When Ti2PtAl3 (space group P63/mmc) is calculated with DFT (PBEsol), the transverse sound velocity v_t of the polycrystalline aggregate is 3.699 km s⁻¹ and the Θ_D (elastic) is 491.0 K.

When LaPd2ZnHg (space group F222) is calculated with r2SCAN meta-GGA, the transverse sound velocity v_t of the polycrystalline aggregate is 1.232 km s⁻¹ and the Θ_D (elastic) is 151.2 K.

When ordered Ca2Zn0.25Cd0.75Si (space group Pm-3m) is calculated with PET-OMat-S (machine-learned potential), the transverse sound velocity v_t of the polycrystalline aggregate is 2.737 km s⁻¹ and the Θ_D (elastic) is 308.0 K.

When ordered MnGaAl0.25In0.75 (space group Imm2) is calculated with MACE-MPA-0 (machine-learned potential) (remark: not the ground state), the transverse sound velocity v_t of the polycrystalline aggregate is 2.652 km s⁻¹ and the Θ_D (elastic) is 331.9 K.